A surface W atom (bonded to H and 10 W, and to Si of the adsorbate; level with the adsorbate-free surface's top heavy atom; one of 2 alike) beside reacted SiH3(NiPr2) (split into C6H16NSi (on W) and H (on W)) on bare W(110) slab (θ = 0.88 nm⁻²) was studied in RPBE ΔSCF on r2SCAN+rVV10 geometries (remark: its lab check passed, but had no case like this; other products may be lower), where its core-level W 4f7/2 binding energy (from the Fermi level, calibrated to one measured line) equals 31.07 eV and its core-level W 4f7/2 binding-energy shift (relative to the substrate's own line) equals -0.32 eV.